DFT results

RPBE on rescaled r2SCAN geometries gives Ar at a vacancy trap on the Ti sublattice of titanium aluminide (P4/mmm) (Ar in V_Ti (4 Ti, 8 Al nearby), solution energy with vacancy formation, μ_Ar = Ar gas, μ_Ti = elemental Ti) (remark: not checked against measurements; run without spin, though r2SCAN would give the crystal moments) a heat of solution without zero-point correction of 6.26 eV and a heat of solution with the ZPE correction calculated in r2SCAN of 6.28 eV.
RPBE on r2SCAN geometries gives Ge on N's site in MoN (Pnma) (remark: not checked against measurements; the perfect host can distort, which makes this less sure) a Ge impurity formation energy, referenced to bulk Ge and N2 of 4.41 eV.
r2SCAN on r2SCAN+rVV10 geometries gives one He atom in amorphous Si30B8O72 (borosilicate glass, 4 B : 15 Si) (lowest-energy solute site in one amorphous cell, centred 3.09 Å from the nearest atom of the solute-free host, minimum solute–host separation r(He–O) = 3.10 Å) (remark: not checked against measurements; the glass is a bond-switching model) a gas insertion energy E_ins (w.r.t. the free gas, negative for binding) of -0.01 eV.
PBEsol on r2SCAN geometries gives an Os_Ta center in Ta4N3 (I4/mmm) (NaCl-type lattice with ordered vacancies, most favourable of the nonequivalent sites) (remark: not checked against measurements) a defect formation energy of dissolved Os, chemical potentials fixed by bulk Os and bulk Ta of 3.12 eV.
optB86b-vdW on r2SCAN geometries predicts that a Sb_N center in Ta4N5 (I4/m) (most favorable crystallographically distinct site) (remark: not checked against measurements) has a Sb impurity formation energy, referenced to bulk Sb and N2 of 7.59 eV.
PBEsol on r2SCAN geometries predicts that a Cu_Ti center in titanium monosilicide (Pnma) (remark: not checked against measurements) has a defect formation energy of dissolved Cu, chemical potentials fixed by bulk Cu and bulk Ti of 2.97 eV.
r2SCAN meta-GGA predicts that a Be_Co center in cobalt disilicide (Fm-3m) (Δμi ≤ 0 and vacancy E_f ≥ 0 as the only bounds on the rich limits, no limits from other compounds) (remark: not checked against measurements) has a defect formation energy of dissolved Be, Co-rich chemical potentials, bulk Be reference of 1.23 eV and a defect formation energy of dissolved Be, Si-rich chemical potentials, bulk Be reference of 0.00 eV.
optB86b-vdW on r2SCAN geometries gives a Nb_Al center in Al3Ru2 (I4/mmm) (most favorable crystallographically distinct site, rich conditions limited only by the pure elements or spontaneous vacancies, no other intermetallics or compounds included) (remark: not checked against measurements) a defect formation energy of dissolved Nb, Ru-rich chemical potentials, bulk Nb reference of -0.96 eV and a defect formation energy of dissolved Nb, Al-rich chemical potentials, bulk Nb reference of 0.15 eV.
r2SCAN meta-GGA predicts that interstitial Ru in amorphous As2Se3 (net charge +2, Fermi energy at midgap, cell average over ground-state sites) (remark: not checked against measurements; a learned potential made the glass; the guest binds to a flaw of the glass in some cells) has a solution energy referenced to bulk Ru of 0.66 eV and a solution energy relative to a free Ru atom of -5.61 eV.
RPBE on r2SCAN geometries predicts that a Pd_i center in titanium (P63/mmc) (remark: not checked against measurements) has a solution energy of Pd relative to bulk Pd of 1.33 eV.
r2SCAN meta-GGA predicts that Cl at a vacancy trap on the N sublattice of Ti2CN (I41/amd) (Cl next to 6 Ti, 8 C and 4 N, vacancy formation included, Cl from HCl releasing H2, removed N referenced to the pure element) (remark: not checked against measurements) has a heat of solution without zero-point correction of 4.41 eV and a ZPE-corrected solution energy of 4.43 eV.